When K2SrZnBi2 in R-3m (element: Sr) is calculated with r²SCAN, harmonic, the lowest optical phonon at Γ (negative if imaginary) by r2SCAN is 40 cm⁻¹, the highest phonon at Γ without the LO shift by r2SCAN is 238 cm⁻¹, the lowest phonon among the waves that double the cell (negative if imaginary) by r2SCAN is 17 cm⁻¹, the most imaginary phonon (negative, or 0 if there is none) by r2SCAN is 0 cm⁻¹, the top of the phonon spectrum by r2SCAN is 247 cm⁻¹ and the mean phonon frequency by r2SCAN is 87 cm⁻¹.
When zircon-type NbBO<sub>4</sub> is calculated with r²SCAN with independent particles and HSE06's gap, at long wavelengths, the long-wave birefringence by independent particles is 0.075 and the long-wave refractive index by independent particles is 2.23.
We ran DFT (r2SCAN) on La<sub>2</sub>C<sub>2</sub>S in No. 12 and found that its formation energy is -1.23 eV/atom.
We ran DFT (r2SCAN) on 1T-Nb<sub>2</sub>CS<sub>2</sub> and found that its root-mean-square Fermi velocity is 5.82 10⁵ m/s and its mean plasma frequency within the layers in r2SCAN is 4.70 eV.
When Li<sub>2</sub>NiGa in No. 216 is calculated with DFT (r2SCAN), the volume is 12.4 Å³/atom.
We ran a learned potential, quasi-harmonic to first order, on a structure that the potential relaxed and DFT didn't on Mo2P3 in P-6m2 and found that its mean linear thermal expansion at 300 K by a learned potential is 4.8 10⁻⁶/K, its mean linear thermal expansion from 300 to 1000 K by a learned potential is 5.5 10⁻⁶/K, its mean Grüneisen parameter at 300 K by a learned potential is 1.08, its thermal pressure coefficient at 300 K by a learned potential is 2.41 MPa/K, its thermal expansion along a at 300 K by a learned potential is 5.3 10⁻⁶/K and its thermal expansion along b at 300 K by a learned potential is 5.3 10⁻⁶/K.
When Na<sub>5</sub>Sr<sub>4</sub>Ta<sub>7</sub>O<sub>24</sub> in No. 146 is calculated with DFT (r2SCAN), the net magnetic moment is 0.00 μB/atom.
When InTeCl in No. 58 is calculated with DD-r²SCANH with spin-orbit coupling, the excess of the least direct gap over the band gap by DD-r2SCANH is 0.00 eV.
We ran r²SCAN+rVV10 on NaLi3MoO5 in Cc and found that its net magnetic moment is 0.00 μB/atom.
When I<sub>2</sub>O<sub>5</sub> in No. 36 is calculated with r²SCAN+D4, the volume is 15.9 Å³/atom.
We ran mBJ on chalcopyrite ZnSnAs<sub>2</sub> and found that its calculated excess of the least direct gap over the band gap in mBJ is 0.00 eV.
We ran DFT (r2SCAN) on SrPb<sub>2</sub>Sb<sub>2</sub> in No. 164 and found that its calculated band gap is 0.12 eV.
When LiSrBi in No. 194 is calculated with r²SCAN+rVV10, the net magnetic moment is 0.00 μB/atom.
We ran rev-vdW-DF2 on BiSbF<sub>6</sub> in No. 31 and found that its formation energy is -2.44 eV/atom.
We ran a calculation of effective masses (r²SCAN on HSE06's structure, without spin-orbit coupling) on Al<sub>2</sub>Ge<sub>2</sub>O<sub>7</sub> in No. 12 and found that its hole mass in the lightest direction is 2.83 mₑ, its hole mass in the heaviest direction is 22.17 mₑ, its holes' distance to the next band at their edge is 0.48 eV, its electrons' least distance to the next band, among the states near their edge is 2.26 eV and its holes' least distance to the next band, among the states near their edge is 0.25 eV.
When AgS in No. 194 is calculated with r²SCAN, from the optical spectrum, the plasma energy of the free electrons is 3.10 eV.
We ran DFT (r2SCAN) on CaPb in No. 123 and found that its net magnetic moment is 0.00 μB/atom.
When Mn3Ge2Te5 in P-3m1 is calculated with hybrid DFT (HSE06), the calculated least direct gap is 1.16 eV.
When RhWO<sub>4</sub> in No. 65 is calculated with r²SCAN+U, the density is 8.86 g/cm³ and the energy above competing phases is 61 meV/atom.
When TlZnGaSe4 in I-4 is calculated with r²SCAN, averaged at 300 K, the mean hole mass is 0.66 mₑ.
When Ag<sub>2</sub>PdCl<sub>4</sub> in No. 64 is calculated with DFT (r2SCAN), the density is 4.66 g/cm³, the energy above competing phases is 2 meV/atom and the cohesive energy is 2.80 eV/atom.
We ran DFT (r2SCAN) on Zr<sub>10</sub>ReSb<sub>5</sub> in No. 97 and found that its root-mean-square Fermi velocity is 2.42 10⁵ m/s.
When ZnTe in P6422 is calculated with DFT (r2SCAN), the net magnetic moment is 0.00 μB/atom.
When BaGaH<sub>5</sub> in No. 155 is calculated with DFT (r2SCAN), the density is 3.99 g/cm³, the energy above competing phases is 12 meV/atom and the cohesive energy is 2.69 eV/atom.
We ran DFT (r2SCAN) on LiTlO in R-3m and found that its hole mass in the heaviest direction is 1.59 mₑ, its holes' distance to the next band at their edge is 1.03 eV, its electrons' least distance to the next band, among the states near their edge is 0.68 eV, its holes' least distance to the next band, among the states near their edge is 0.54 eV and its mean hole mass within the layers in r2SCAN is 1.59 mₑ.
When Pd<sub>5</sub>TlP in No. 123 is calculated with DFT (r2SCAN), the volume is 15.9 Å³/atom.
We ran r²SCAN+rVV10 on MgTe<sub>3</sub> in No. 229 and found that its volume is 29.4 Å³/atom.
We ran r²SCAN+rVV10 on 3R-ZrCl<sub>2</sub> and found that its holes' distance to the next band at their edge is 3.00 eV, its electrons' least distance to the next band, among the states near their edge is 0.53 eV, its holes' least distance to the next band, among the states near their edge is 3.00 eV and its mean mass of the heavier carrier is 0.86 mₑ.
We ran DFT (PBE) on VGa<sub>3</sub> in No. 139 and found that its formation energy is -0.16 eV/atom.
We ran hybrid DFT (HSE06) on CsSrAs in P4/nmm and found that its calculated band gap is 1.62 eV.
When ZrNCl in No. 129 is calculated with r²SCAN+D4 with independent particles and r²SCAN+D4's gap, where absorption reaches 1 per μm (remark: by direct transitions alone, 0.34 eV above the indirect gap), the photon energy at which absorption reaches 1 per μm is 3.00 eV.
When Ti2NbO4 in I4/mmm is calculated with DFT (PBEsol), the formation energy is -2.63 eV/atom.